DFT results

crystal & symmetry & method & result \\
\hline
CrWF$_{6}$ & R$\bar{3}$ & r2SCAN+U & average second-order on-site IFC of Cr atoms 447 N/m; average second-order on-site IFC of W atoms 440 N/m; average second-order on-site IFC of F atoms 149 N/m \\
Tl$_{2}$Ti(IO$_{3}$)$_{6}$ & R$\bar{3}$ & DFT-r2SCAN & average second-order on-site IFC of Tl atoms 27 N/m; average second-order on-site IFC of Ti atoms 305 N/m; average second-order on-site IFC of I atoms 573 N/m; average second-order on-site IFC of O atoms 206 N/m \\
AgCd$_{2}$GaTe$_{4}$ & I$\bar{4}$2m & r2SCAN+rVV10 & average second-order on-site IFC of Ag atoms 49 N/m; average second-order on-site IFC of Cd atoms 78 N/m; average second-order on-site IFC of Ga atoms 123 N/m; average second-order on-site IFC of Te atoms 113 N/m \\
PtIn8O8 & Fm-3m & DFT-r2SCAN & average second-order on-site IFC of Pt atoms 258 N/m; average second-order on-site IFC of In atoms 205 N/m; average second-order on-site IFC of O atoms 173 N/m \\
Mg$_{2}$VO$_{3}$ & Immm & r2SCAN+U & average second-order on-site IFC of Mg atoms 178 N/m; average second-order on-site IFC of V atoms 265 N/m; average second-order on-site IFC of O atoms 197 N/m \\
MoP & I4$_{1}$md & DFT-r2SCAN & average second-order on-site IFC of Mo atoms 268 N/m; average second-order on-site IFC of P atoms 229 N/m \\
NH$_{4}$CsF$_{2}$ & Pnma & DFT-r2SCAN & average second-order on-site IFC of Cs atoms 32 N/m; average second-order on-site IFC of N atoms 939 N/m; average second-order on-site IFC of H atoms 232 N/m; average second-order on-site IFC of F atoms 46 N/m \\
YVOSe2 & C2/m & DFT-r2SCAN & average second-order on-site IFC of Y atoms 138 N/m; average second-order on-site IFC of V atoms 156 N/m; average second-order on-site IFC of O atoms 156 N/m; average second-order on-site IFC of Se atoms 116 N/m \\
rhombohedral CsGeCl$_{3}$ & - & r2SCAN+rVV10 & average second-order on-site IFC of Cs atoms 15 N/m; average second-order on-site IFC of Ge atoms 114 N/m; average second-order on-site IFC of Cl atoms 47 N/m \\
IrGe & Pnma & DFT-r2SCAN & average second-order on-site IFC of Ir atoms 186 N/m; average second-order on-site IFC of Ge atoms 174 N/m \\
SrGe2P2 & R-3m & r2SCAN+rVV10 & average second-order on-site IFC of Sr atoms 90 N/m; average second-order on-site IFC of Ge atoms 86 N/m; average second-order on-site IFC of P atoms 119 N/m \\
RhSeF & C2/m & r2SCAN+rVV10 & average second-order on-site IFC of Rh atoms 305 N/m; average second-order on-site IFC of Se atoms 212 N/m; average second-order on-site IFC of F atoms 87 N/m \\
trechmannite AgAsS$_{2}$ & - & DFT-r2SCAN & average second-order on-site IFC of Ag atoms 34 N/m; average second-order on-site IFC of As atoms 172 N/m; average second-order on-site IFC of S atoms 119 N/m \\
BiMnIrO6 & P42nm & r2SCAN+U & average second-order on-site IFC of Bi atoms 303 N/m; average second-order on-site IFC of Mn atoms 211 N/m; average second-order on-site IFC of Ir atoms 605 N/m; average second-order on-site IFC of O atoms 176 N/m \\
YB12 & Fm-3m & DFT-r2SCAN & average second-order on-site IFC of Y atoms 180 N/m; average second-order on-site IFC of B atoms 315 N/m \\
HgO2 & C2/m & r2SCAN+rVV10 & average second-order on-site IFC of Hg atoms 200 N/m; average second-order on-site IFC of O atoms 213 N/m \\